Calculated properties

ordered Cd0.8Zn0.2S0.6Se0.4 in Cm, no. 8, (010) face, d_slab = 6.2 Å by BEEF-vdW → electron affinity (EA) 4.32 eV
HfZr2Rh2NiAl3 in Cm, neutral Hf-on-Rh antisite, 27-atom cell by r²SCAN+SOC → N(E) within ~0.4 eV of EF 0.521 states/eV per atom
V2WTaSe8 in Imm2, no. 44 by r²SCAN+D3(BJ) → N(E) within ~0.4 eV of EF 0.337 states/eV per atom, degree of spin polarisation around EF -0.50 %, largest on-site spin moment 1.121 μB
YCaO2Cl in C2/m, no. 12, (010) face, d_slab = 3.9 Å by HISS → electron affinity (EA) 1.54 eV